DFT results

Compound  Symmetry  Method  Remark  Heat of formation [eV per atom]
rhombohedral Zn2TaNb3N8  R-3m  MACE-MPA-0 (machine-learned potential)  -  -0.68
Sr2CdO3  P-3m1  MS-B86bl  doubtful: it includes the strain energy of another functional's geometry  -2.02
InAl3GaSb5  Cm  DFT-PBEsol  -  -0.10
monoclinic Sr2SnS3  C2/c  DFT-HSE06  doubtful: it includes the strain energy of another functional's geometry  -1.67
rhombohedral Ta2VC2  R-3m  r²SCAN+SOC  doubtful: it includes the strain energy of another functional's geometry  -0.67
orthorhombic Au5Cu  Cmmm  DFT-PBEsol  -  -0.02
IrNi2  I4/mmm  DFT-HSE06  -  0.22
rhombohedral SrNiAl2  R3m  r²SCAN+rVV10  -  -0.36